Computed values

Within r²SCAN on PBEsol geometries, a random distribution of S on the Ir sublattice of iridium in Fm-3m (5.8 per 100 lattice sites) (remark: not fully relaxed) is found to have an approximate relative contribution of iridium to the PDOS at EF of 99 % and an approximate relative contribution of sulfur to the PDOS at EF of 1 %.
Within r²SCAN on PBEsol geometries, a random distribution of Pd on the Ni sublattice of nickel monoaluminide in Pm-3m (25.0 per 100 lattice sites, or 50% of the Ni sites) is found to have an approximate relative contribution of nickel to the PDOS at EF of 54 %, an approximate relative contribution of aluminum to the PDOS at EF of 11 % and an approximate relative contribution of palladium to the PDOS at EF of 35 %.
A random distribution of In on the Mo sublattice of molybdenum in Im-3m (12.0 per 100 lattice sites) was studied in r²SCAN on PBEsol geometries, where its approximate relative contribution of molybdenum to the PDOS at EF equals 95 % and its approximate relative contribution of indium to the PDOS at EF equals 5 %.
A random distribution of Pd on the Ru sublattice of elemental ruthenium in P63/mmc (12.0 per 100 lattice sites) was studied in r²SCAN on PBEsol geometries, where its approximate relative contribution of ruthenium to the PDOS at EF equals 90 % and its approximate relative contribution of palladium to the PDOS at EF equals 10 %.